Computed values

Calculations on elpasolite Rb<sub>2</sub>NaAlF<sub>6</sub> [Fm-3m] with r²SCAN yield a calculated smallest valence-to-conduction band gap at the same k-point of 8.198 eV.
Calculations on β-NaS [P63/mmc] with LDA yield a calculated smallest valence-to-conduction band gap at the same k-point of 1.058 eV.
Calculations on Mo3WS8 [Imm2] with PBE0 yield a calculated smallest valence-to-conduction band gap at the same k-point of 2.716 eV.
With r²SCAN, we obtain for S8 Sn3 Zr1 [Pm] a calculated smallest valence-to-conduction band gap at the same k-point of 1.007 eV.
With HSE06@PBE, we obtain for ordered Mo<sub>0.5</sub>W<sub>0.5</sub>O<sub>3</sub> [P4mm] (-3.6% strain along [110], no Poisson relaxation) (remark: doubtful: the cells may differ in a second way, such as a distortion that only some of them made, so their differences needn't come from the stated change) a calculated smallest valence-to-conduction band gap at the same k-point of 1.332 eV.
Calculations on Hg1 Te6 Zn5 [P3m1] with LAK yield a calculated smallest valence-to-conduction band gap at the same k-point of 1.346 eV.
Calculations on La1 Mg1 Mo1 O6 Tl1 [F-43m] with LDA yield a calculated smallest valence-to-conduction band gap at the same k-point of 1.643 eV.
Calculations on Hf1 O4 Si1 [C2/m] (same cell size and shape as HfTiO<sub>4</sub>) with HSE yield a calculated smallest valence-to-conduction band gap at the same k-point of 5.662 eV.